Q: What does DFT (PBEsol) give for Na3SbSe4 [I-43m] (on the lattice of Na3SbS4)?
A: The average nearest-neighbor distance is 2.660 Å and the average first-shell bond length around the Se site is 2.494 Å.

Task: estimate the HSE12s result for CsNa2As [R3m, rhombohedral].
Answer: calculated band-gap energy 0.44 eV

Q: What does DFT (r2SCAN) give for Be2PN3 [Cmc21]?
A: The CBM effective mass is 0.56 m_0.

Q: What does r2SCAN-L give for hcp Ga [P63/mmc, hexagonal]?
A: The average DOS within approximately ±0.2 eV of the Fermi level is 0.394 states/eV per atom, the average Fermi velocity is 15.58 10⁵ m/s and the relative energy E_rel (reference: Pa-3 structure) is 1.75 meV/atom.

Q: What does LAK give for Sr4Ga3Ge [Pmm2, orthorhombic]?
A: The calculated band-gap energy is 0.00 eV.

Q: What does DFT (PBEsol) give for V8Cr [I4/mmm, tetragonal] (in the Ti8Cr lattice)?
A: The average DOS within approximately ±0.2 eV of the Fermi level is 2.024 states/eV per atom.

Task: estimate the r2SCAN+D3(BJ) result for C12H12N2Te2 [P-1, triclinic] (at 3 GPa) (remark: doubtful: the cell isn't fully relaxed).
Answer: calculated lowest direct bandgap 1.359 eV

Task: estimate the SCAN0 result for Hg2Cd2S2TeSe [Cm, monoclinic] (R3m atomic arrangement).
Answer: calculated band-gap energy 0.81 eV

Task: estimate the hybrid DFT (HSE06) result for ZrTiNi2Si2 [R3m, rhombohedral].
Answer: calculated lowest direct bandgap 1.454 eV, Hill shear modulus 97.72 GPa, polycrystalline Young's modulus (Hill) 245.2 GPa, elastic tensor component C11 301.6 GPa, elastic tensor component C12 99.04 GPa and elastic tensor component C13 100.3 GPa

Q: What does DFT (PBEsol) give for Ta2Ni2Al [P4/mbm, tetragonal]?
A: The atomic volume is 14.3 Å³ per atom.

Q: What does r2SCAN+rVV10 give for PtCo5 [P-62m, hexagonal]?
A: The magnetization M is 1.58 μ_B/atom.

Q: What does DFT (r2SCAN) give for Mo2Mn2FeCoGa2 [P-4m2]?
A: The average DOS within approximately ±0.2 eV of the Fermi level is 0.743 states/eV per atom.